Calculated properties

Mg3GaAlTe4 (I-4m2) by r2SCAN+rVV10 → bulk modulus B 41 GPa
strontium oxyorthosilicate (Sr3SiO5) (P4/ncc), (211) surface plane by r2SCAN → E_surf 1.20 J/m2
CdZnSiAs2S (Cmc21) by HSEsol → computed minimum direct energy gap 0.83 eV, computed E_gap with SO coupling 0.82 eV, ρ_calc 4.87 g/cm3, signed distance to the hull of all other phases (positive above) 49 meV per atom
La3Ag (R-3c), (11-23) surface by r2SCAN+rVV10 → E_surf 0.92 J/m2